{"formula": "4H-SiC", "sg": "P63mc", "case": "interstitial H, 4H polytype, charge 0, spin 1/2, about C3v symmetry, nucleus: Si with 4 C at 1.88 to 1.89 Å, 2.48 Å from the atom with the most spin, mean of 3 alike", "xc": "DD-PBE0 on HSE06 geometries", "remark": "this charge is never the stable one", "spin density integrated over the atom's Voronoi cell [electrons]": 0.004}
{"formula": "c-indium oxide", "case": "substitutional Ni impurity at the In site, charge -1, spin 1, on the In site with 6 O at a mean 2.18 Å, about S6 symmetry, nucleus: O with 4 In at 2.13 to 2.23 Å, 4.55 Å from the atom with the most spin, mean of 6 alike", "xc": "DD-PBE0 on HSE06 geometries", "Fermi contact hyperfine coupling a_iso of ¹⁷O [MHz]": -0.49, "b(¹⁷O) in A∥ = a + 2b [MHz]": -0.20, "¹⁷O quadrupolar coupling constant C_Q [MHz]": 1.52, "spin density integrated over the atom's Voronoi cell [electrons]": 0.002}